the bimolecular gas-phase insertion step SiF2 + GeCl4 → GeCl3SiClF2 was studied in ωB97M-V//ωB97X-D3(BJ), where its Δ_rH(298 K) equals -162.1 kJ/mol, its ΔG_rxn (100 °C, 1 bar) equals -105.5 kJ/mol, its ΔG_rxn (200 °C, 1 bar) equals -89.4 kJ/mol, its ΔG_rxn (300 °C, 1 bar) equals -73.2 kJ/mol and its ΔG_rxn (400 °C, 1 bar) equals -57.1 kJ/mol.

the reaction 1.321 TaSi2(s) + TaCl5(g) → 0.4643 Ta5Si3(s) + 5/4 SiCl4(g) was studied in r2SCAN+rVV10//rev-vdW-DF2 (remark: this method missed its lab check, putting depositions too far uphill), where its ΔE_elec of reaction equals -0.38 eV, its reaction Gibbs energy at 200 °C with all gaseous species at partial pressures of 1 bar equals -0.45 eV, its reaction Gibbs energy at 300 °C with all gaseous species at partial pressures of 1 bar equals -0.47 eV and its reaction Gibbs energy at 400 °C with all gaseous species at partial pressures of 1 bar equals -0.48 eV.

Within r2SCAN+rVV10, the reaction Ru(tmm)(CO)3 → Ru(tmm)(CO)2* + CO* (Ru(tmm)(CO)3 = tricarbonyl(trimethylenemethane)ruthenium) at a full inhibitor layer of benzenethiol (bound by PhSH → C6H5S* + ½ H2; 2.8 per nm²), less one molecule per cell, on bare TiN(100) (1.78 nm² cell) (remark: a spectator ligand has slipped on or left its metal; an unconfirmed saddle) is found to have a reacting Ru···C separation at the transition state of 2.45 Å and a reacting C···Ti separation at the transition state of 2.85 Å.

Within DFT (PBEsol), the band of the umbrella of CH3 bonded to N (mixed with the antisymmetric deformation of CH3 bonded to N; antisymmetric deformation of CH3 bonded to Si; the higher in wavenumber of 2 such; one mode per cell) at the reacting site after the step SiMe3(NMe2) → SiMe3* + NMe2* on bare AlN(10-10) (0.9 nm² surface cell) (remark: not checked against measurements; the product may have lower forms) is found to have an IR intensity per cell with the field normal to the surface of 1.5 km/mol.

Within HSE06 on r2SCAN geometries, a Ga atom (neighbours O at 1.81, 1.88 and 1.90 Å; nearest metal Zn at 3.14 Å; 1.75 Å from the defect) with the most spin in its sphere at an O vacancy (charge +1; the missing O was bonded to 1 In and 2 Ga; nearest metals Ga at 1.8 Å, In at 2.0 Å, Ga at 2.2 Å, Zn at 3.4 Å and In at 3.6 Å) in amorphous In-Ga-Zn oxide (In:Ga:Zn = 2:1:1) (remark: not checked against measurements; a learned potential made the glass; this method's Ga and In couplings were 30 to 70% too small in two measured radicals; the isotropic part lacks core polarization; this form is never the stable one in HSE06) is found to have a ⁶⁹Ga Fermi-contact hyperfine constant of 1744 MHz, a ⁶⁹Ga principal HFCC (smallest in magnitude) of 1673 MHz, an intermediate-magnitude principal value of the ⁶⁹Ga hyperfine tensor of 1676 MHz and a principal ⁶⁹Ga hyperfine coupling constant of largest magnitude of 1883 MHz.

Within r2SCAN+rVV10, 3-atom silver cluster on the (110) surface of molybdenum (most stable horizontal arrangement) is found to have a r_min(Ag-Ag) within the cluster of 2.87 Å, a minimum distance to surface Mo atoms of 2.72 Å, an overall charge state of the cluster from Bader charge analysis of -0.67 e, a m_s of the cluster (Hirshfeld, net) of 0.0 μB and a cluster adhesion energy referenced to the unrelaxed gas-phase cluster in its supported shape (positive means bound) of 6.96 eV.

Within hybrid DFT (HSE06), interstitial F in B-Ta2O5 in C2/c (with the pure elements as reservoirs) (remark: a lower state may be missing; the guest may have taken a host atom's site; not checked against measurements) is found to have an E_form at the VBM (q = +3) of -4.77 eV, an E_form at the VBM (q = +2) of -3.38 eV and an E_form at the VBM (q = +1) of -1.83 eV.

Within DFT (r2SCAN), one impact of a neutral 25 eV Ar atom on a-SiO2 with 1.4 free OH/nm² (incident along the normal, on a line that passes 0.34 Å from O 0.6 Å below the top and 1.46 Å from Si 1.2 Å below the top, slab at 0 K, at the moment of the greatest force on the projectile) (remark: not checked against measurements; one trajectory, not a mean; a learned potential made the glass) is found to have a P.E. w.r.t. the resting slab and a non-interacting projectile of 8.94 eV.